Cohesive energy: theory against experiment

CrBr2 (C2/m): lab: 3.18 eV per atom (heats of formation) | calculated: r²SCAN 3.06 eV/atom; r²SCAN+rVV10 3.22 eV/atom
cubic UO2: lab: 7.303 eV per atom (heats of formation) | calculated: r²SCAN+rVV10 7.59 eV/atom; r²SCAN 7.39 eV/atom
PbF4 (I4/mmm): lab: 3.02 eV per atom (heats of formation) | calculated: r²SCAN+rVV10 3.4 eV/atom; AFQMC on cohesion (with the RPA's size correction) 3.37 eV/atom; GGA-PBE 3.35 eV/atom; r²SCAN 3.31 eV/atom
Po (Pm-3m): lab: 144 kJ/mol, or 1.49 eV per atom; 142 kJ/mol, or 1.47 eV per atom (enthalpy of atomization); 146 kJ/mol, or 1.51 eV per atom (atomization enthalpy at 298 K); 144.44 kJ/mol, or 1.497 eV per atom (cubic) | calculated: r²SCAN+rVV10 2.44 eV/atom
α-GeS: lab: 715 kJ/mol, or 3.71 eV per atom (heats of formation) | calculated: the RPA on formation and cohesion (on r²SCAN's orbitals) 3.55 eV/atom; AFQMC, on the r²SCAN+rVV10 structure 3.78 eV/atom; r²SCAN+rVV10 3.85 eV/atom; r²SCAN 3.67 eV/atom; GGA-PBE 3.66 eV/atom
rock-salt LaAs (Fm-3m): lab: 1039 kJ/mol, or 5.384 eV per atom (heats of formation) | calculated: r²SCAN+rVV10 5.48 eV/atom; r²SCAN 5.24 eV/atom; GGA-PBE 5.17 eV/atom
Cl (Cmce): lab: 1.4 eV per atom (solid, at melting point); 1.39 eV per atom (solid, at melting point, not 0 K) | calculated: diffusion Monte Carlo on cohesion (with LDA's fixed nodes) 1.43 eV/atom; r²SCAN+rVV10 1.52 eV/atom
dhcp La (P63/mmc): lab: 4.47 eV per atom (0 K) | calculated: GGA-PBE 4.23 eV/atom; r²SCAN 3.93 eV/atom; r²SCAN+rVV10 4.23 eV/atom